crystal; system; functional; remark; γ_surf (mean of both faces, relative to the crystal and free H2O at 0 K) [J m⁻²]; total-energy change on adsorption per H2O added to the pristine slab (negative if stabilizing) [eV]
a free-standing (100) film of 6 cation layers cut from β (C2/m) Ga2O3; indexed on a 12.2 × 3.0 × 5.8 Å cell, 2×1 cell, with 2 H2O taken up on each face per 35 Å² cell; r2SCAN on r2SCAN+rVV10 geometries; the same calculation in r2SCAN+rVV10 missed its lab check; 0.04; -0.703